La3Mg (Pm-3m) by PET-MAD-S 1.6 (machine-learned potential) -> average volume per atom 33.0 A^3/atom
LaAg3 (R-3m), pressurized to 12 GPa by SevenNet-0 (machine-learned potential) -> average volume per atom 20.0 A^3/atom